Simulation summary

(001) SrTiO3/SrZrO3 perovskite SL, 2/2 cation-layer stacking, stress-free by r2SCAN+rVV10 (remark: not checked against measurements) -> energy relative to 0.5 perovskite SrTiO3 + 0.5 perovskite SrZrO3 65.9 meV per formula unit